1. Ga₃Sc₂N₅ (P3m1): DFT (r2SCAN) calculated band gap 2.16 eV
2. TaSm₃O₇ (Ama2): hybrid DFT (HSE06) (remark: 4f levels left out) calculated band gap 5.15 eV